Simulation summary

Task: estimate the DFT (PBEsol) result for the (11-20) face of ordered AlP0.5Sb0.5 [#160] (film thickness 8.2 Å).
Answer: surface energy γ 0.6 J m⁻²

Q: What does DFT (LDA) give for the (100) surface of W2MoSi6 [C2/m] (17.6 Å film) (remark: doubtful: it includes the strain energy of another functional's geometry)?
A: The surface energy γ is 2.9 J m⁻².

Q: What does DFT (r2SCAN) give for the (110) face of HgY [#221] (film thickness 13.0 Å)?
A: The surface energy γ is 1.0 J m⁻².

Task: estimate the DFT (PBE) result for the (110) face of zinc blende aluminum phosphide (film thickness 9.7 Å).
Answer: surface energy γ 0.9 J m⁻²